Calculated properties

According to DFT (r2SCAN), Ta$_2$WS$_6$ in No. 12 has a density ρ of 6.80 g/cc, an energy above the lowest-energy combination of other phases of 78 meV/atom, an E$_{coh}$ per atom of 5.65 eV per atom and a D(E$_F$) of 0.30 per eV per atom.
As measured, Sb2S3 (Pnma) has a smallest direct gap of 1.72 eV (single crystal, optical absorption). According to hybrid DFT (HSE06), stibnite antimony sulfide has a theoretical E$_g$ (direct) of 1.96 eV.